First-principles data

Q: What does HSE06+D3(BJ) give for Sn-site Bi (BiSn) (next to 3 S and 3 Se) in NbSn4S8Se2 (space group P-3m1, no. 164) (1 out of 16) (remark: doubtful: it includes the strain energy of another functional's geometry)?
A: The ΔE_sub is 1.66 eV.

Task: estimate the r2SCAN+D3(BJ)-ATM result for Al-site Cd (CdAl) (site 1 of 2) in In3AlAs4 (space group Pm, no. 6) (1 out of 4) (remark: doubtful).
Answer: ΔE_sub 1.29 eV

Q: What does HISS give for neutral antisite Zn on the La sublattice (ZnLa) (next to 4 Si and 3 Zn) in La2ZnSi (space group P21/m, no. 11) (32 atoms per supercell)?
A: The density of states within about 0.4 eV of the Fermi energy is 0.648 states/eV per atom.

Measurements on undoped AgGaS2 (I-42d) find a band gap of 2.73 eV.
Task: estimate the LDA result for Ga-site Al (AlGa) in tetragonal AgGaS2 (1 out of 16).
Answer: theoretical largest eigenvalue gap in the neighborhood of the Fermi level 0.820 eV and theoretical energy gap between occupied and unoccupied states 0.820 eV

Task: estimate the mBEEF result for the (0001) surface of Ir3Al4 (space group R-3m) (20.2 Å film).
Answer: work function Φ 4.70 eV

Q: What does GW (G0W0 from r2SCAN) give for the (111) facet of Mg2C (space group Fm-3m, no. 225) (thickness t = 18.8 Å)?
A: The theoretical direct gap Eg,dir is 1.750 eV.

Task: estimate the r2SCAN result for Hf5CN4 (space group I4/mmm, no. 139).
Answer: average volume per atom 11.8 Å³/atom

Task: estimate the HISS result for the (10-11) facet of Mn3Ga4 (space group R-3m, no. 166) (thickness t = 3.5 Å) (remark: doubtful: it includes the strain energy of another functional's geometry).
Answer: specific surface energy 0.76 J m⁻²